## tetragonal intermetallic Ir3CuAl4 in #123
OFR2 results
density of states within about 0.4 eV of the Fermi energy: 0.217 states/eV per atom

## fergusonite lutetium niobate, -1% strain applied along the [010] axis
HSE06 results
calculated electronic band gap: 5.3 eV

## tetragonal intermetallic CrCo8 in #139, +2.4% strain applied along the [100] axis
PBEsol results
remark: doubtful
unit cell dimension c: 3.420 angstrom
density: 9.143 g/cm^3
nearest-neighbor distance averaged over all atoms: 2.451 angstrom
minimum distance from Co to its nearest neighbors: 2.450 angstrom
longest Co–neighbour distance in the first coordination sphere: 2.514 angstrom
average transverse strain: -0.604 %

## CdMg3Te4 in Pmm2
PBEsol results
static dielectric constant: 9

## InAlO3 in R3c, -1% biaxial strain in the (0001) plane
evGW@r²SCAN results
calculated minimum direct band gap: 5.058 eV

## trigonal Ti2VSSe5 in #156, [11-20]–[1-100] shear strain: +4.5%
rev-vdW-DF2 results
nearest-neighbor distance averaged over all atoms: 2.486 angstrom
minimum distance from S to its nearest neighbors: 2.356 angstrom
longest S–neighbour distance in the first coordination sphere: 2.392 angstrom

## Mg2CdZnO4 in Pm, -0.8% uniaxial strain along [100]
MACE-MPA-0+D3(BJ) (machine-learned potential) results
volume: 13 Å³ per atom

## monoclinic In5GaAs2Sb4 in #6
PET-OMAD-S (machine-learned potential) results
G_Hill: 11.47 GPa
E_VRH: 32.20 GPa
polycrystalline Poisson's ratio ν (Hill average): 0.403
polycrystalline longitudinal sound velocity: 3.159 km s⁻¹
polycrystalline transverse sound velocity: 1.273 km s⁻¹
ΘD (elastic): 146.7 K